Calculated properties

* yttrium ruthenium gallium carbide (YRu₂Ga₂C) (P4/mmm, No. 123), substitutional Cu impurity at the Ru site (CuRu), 1 in 8: r2SCAN+rVV10 N(E) within ~0.4 eV of EF 0.430 states/eV per atom
* Sc-Ru-Sn compound ScRu₄Sn₆ (I-42m, No. 121): TM N(E) within ~0.4 eV of EF 0.606 states/eV per atom